First-principles data

- TlPb3Se3S in Pm-3m: r2SCAN meta-GGA volume 28.3 Å³/atom
- Sn4Ac in Cmmm: r2SCAN meta-GGA formation energy -0.31 eV/atom